formula	system	functional	remark	result
reaction MoHCp(CO)2* → MoHCp(CO)* + CO* on Mo(110)	-	harmonic transition-state theory on RPBE//rev-vdW-DF2	-	log₁₀ of the forward rate constant k_f (s⁻¹) at 200 °C 8.8; log₁₀ of the forward rate constant k_f (s⁻¹) at 300 °C 9.5; log₁₀ of the forward rate constant k_f (s⁻¹) at 400 °C 10.1; log10 k_b (s⁻¹ per site, unit coverages) at 300 °C 8.6
reaction Al(N(CH3)2)2(acac)* → Al(N(CH3)2)(acac)* + N(CH3)2* on Al-terminated θ-CuAl2(001)	acac: acetylacetonate	harmonic transition-state theory on optB88-vdW//rev-vdW-DF2	the same calculation in rev-vdW-DF2 missed its lab check on barriers	log₁₀ of the forward rate constant k_f (s⁻¹) at 200 °C 1.4; log₁₀ of the forward rate constant k_f (s⁻¹) at 300 °C 3.6; log₁₀ of the forward rate constant k_f (s⁻¹) at 400 °C 5.1; log10 k_b (s⁻¹ per site, unit coverages) at 300 °C 3.2; log10 of the probability of reaction per surface impingement from the gas at 300 °C 0.0